amorphous SiO<sub>2</sub> surface with an OH density of 4.1 nm⁻², reaction O-H* + RuO4 → O-RuO3(OH)* at a full inhibitor layer of methanesulfonic acid (bound by MeSO3H + OH* → CH3SO3* + H2O; 3.4 per nm²), 1.45 nm² periodic slab model by r2SCAN+rVV10 (remark: one patch of a glass that a learned potential made; the slab has a lower form) -> shorter of the two H-O distances involved in the reaction at the transition state 1.05 angstrom, max of the two reacting H-O distances at the TS 1.45 angstrom, d(Ru–O) of the reacting pair at the TS 2.43 angstrom